HfSn3S7Se in R3m, neutral S vacancy (site 1 of 3), 24-atom cell, from the pure elements
functional: PBEsol
E$_{form}$: 1.38 eV

Mn$_2$Cr$_3$GaS$_8$ in R-3m, neutral Cr-on-S antisite defect (next to 2 Cr, 1 Ga and 1 Mn), 28-atom supercell, referenced to the pure elements
functional: PBEsol
E$_{form}$: 4.12 eV

ordered Cd$_{0.2}$Hg$_{0.2}$Zn$_{0.6}$Te in P1, neutral Te self-interstitial, 30-atom supercell, referenced to the pure elements
functional: HSE06
remark: doubtful: it includes the strain energy of another functional's geometry
E$_{form}$: 2.14 eV

Ca$_2$ScRh$_7$P$_3$ in I-4m2, neutral Ca vacancy, 26-atom supercell, referenced to the pure elements
functional: r²SCAN+D3(BJ)
E$_{form}$: 4.35 eV

Sc2Ag3 in I4/mmm, neutral N interstitial, 25-atom cell, Sc-rich
functional: PET-OMAD-S (machine-learned potential)
E$_{form}$: -1.90 eV

CoCu$_7$ in I4/mmm, neutral Cu vacancy (site 1 of 3), 32-atom host supercell, Cu-rich regime
functional: PBEsol
E$_{form}$: 1.34 eV

In$_5$GaAs$_5$Sb in Cm, neutral As self-interstitial, 36-atom supercell, referenced to the pure elements
functional: r2SCAN
remark: doubtful
E$_{form}$: 2.40 eV

Ca$_2$Rh$_3$Ni in R-3m, neutral C interstitial, 24-atom supercell, referenced to the pure elements
functional: r2SCAN
remark: doubtful: the cell, or its vacuum, may be too small for this result
E$_{form}$: 0.23 eV

Ti4MoSi3 in Cmmm, neutral Si-on-Mo antisite, 32-atom cell, from the pure elements
functional: r2SCAN
E$_{form}$: 0.68 eV

Fe4Pt5 in I4/mmm, neutral Pt vacancy (next to 6 Fe and 6 Pt), 27-atom cell, Pt-rich
functional: PBEsol
E$_{form}$: 1.94 eV

ordered In$_{0.25}$Ga$_{0.75}$Se$_{0.75}$S$_{0.25}$, neutral S vacancy in a sheet, 48-atom supercell, referenced to the pure elements
functional: r2SCAN
E$_{form}$: 3.47 eV

GaAlAsSb in R3m, neutral As-on-Sb antisite (next to 1 Al and 3 Ga), 32-atom cell, from the pure elements
functional: r2SCAN
E$_{form}$: -0.50 eV

MgCdZnSe$_3$ in P3m1, neutral Cd-on-Zn antisite defect (site 2 of 2), 48-atom supercell, referenced to the pure elements
functional: HSE06
remark: doubtful: it includes the strain energy of another functional's geometry
E$_{form}$: 0.18 eV

La$_2$Pt$_4$AlSi$_3$ in C222, neutral Pt vacancy (site 3 of 3), 30-atom supercell, referenced to the pure elements
functional: SevenNet-l3i5 (machine-learned potential)
E$_{form}$: 2.78 eV

Co$_2$PdAl$_3$ in P4/mmm, neutral Pd vacancy, 24-atom supercell, referenced to the pure elements
functional: rVV10
E$_{form}$: 1.69 eV

Sc4AsTe4 in C2/m, neutral Te vacancy (5-fold site), 27-atom cell, from the pure elements
functional: LDA
remark: doubtful: it includes the strain energy of another functional's geometry
E$_{form}$: 3.80 eV

YSc2Al in P4/mmm, neutral Al-on-Y antisite, 32-atom cell, from the pure elements
functional: MACE-MPA-0 (machine-learned potential)
E$_{form}$: -0.31 eV

ordered Mg$_{0.25}$Zn$_{0.75}$Se$_{0.25}$Te$_{0.75}$ in Cm, neutral Mg-on-Zn antisite defect (next to 1 Se and 3 Te), 32-atom supercell, referenced to the pure elements
functional: LDA
remark: doubtful: it includes the strain energy of another functional's geometry
E$_{form}$: -0.89 eV

NbAuAl in P-6m2, neutral Nb vacancy, 36-atom cell, from the pure elements
functional: HSE06
remark: doubtful: it includes the strain energy of another functional's geometry
E$_{form}$: 1.11 eV

ScPtGe in Pnma, neutral Pt-on-Ge antisite defect, 24-atom supercell, referenced to the pure elements
functional: r²SCAN+SOC
remark: doubtful: it includes the strain energy of another functional's geometry
E$_{form}$: 0.61 eV

Mg4RhCu3 in P4/mmm, neutral H interstitial, 32-atom cell, from the pure elements
functional: MACE-MPA-0 (machine-learned potential)
E$_{form}$: -0.16 eV

NaMgSO4F in C2/c, neutral O vacancy (site 1 of 2), 32-atom cell, from the pure elements
functional: r2SCAN
E$_{form}$: 3.34 eV

Sr$_2$IrN$_2$ in I4/mmm, neutral N vacancy, 25-atom supercell, referenced to the pure elements
functional: r²SCAN+SOC
E$_{form}$: 2.86 eV

Ca2Pd3Au in R-3m, neutral Ca vacancy, 24-atom cell, from the pure elements
functional: LDA
remark: doubtful: it includes the strain energy of another functional's geometry
E$_{form}$: 2.72 eV